Simulation summary

According to r²SCAN, an O atom (bonded to 1 Ga and 3 Zn; 2.73 Å from the defect) at an O vacancy holding two H (charge 0; as two H on metals; the missing O was bonded to 1 In, 1 Ga and 1 Zn; nearest metals Zn at 2.6 Å, In at 2.6 Å, Ga at 2.7 Å, Zn at 2.9 Å and Zn at 3.2 Å) in low-density amorphous structure of InGaZnO$_{4}$ at 5.53 grams per cubic centimetre (remark: not checked against measurements; a learned potential made the glass; with the core hole its sign may differ) has an O 1s binding energy shift in the initial-state approximation, relative to the O mean in the pristine film of 0.69 eV and an initial-state O 1s core-level binding energy shift relative to the same atom in the defect-free structure of 0.12 eV.